DFT results

DFT (LDA) run on Si3H (space group No. 164), under biaxial strain of -2% in the (0001) plane (remark: without LO-TO splitting) finished: top optical phonon = 2166 cm⁻¹
PET-OMat-S (machine-learned potential) run on Na2NiGeO4 (space group P-3m1) (remark: without LO-TO splitting) finished: top optical phonon = 534 cm⁻¹